According to optB86b-vdW, orthorhombic ZrAl2O5 (space group Cmcm) (remark: doubtful: it includes the strain energy of another functional's geometry) has a formation energy per atom of -3.33 eV/atom.
According to PBEsol, monoclinic SnSr2SbP (space group Cm) has a formation energy per atom of -0.77 eV/atom.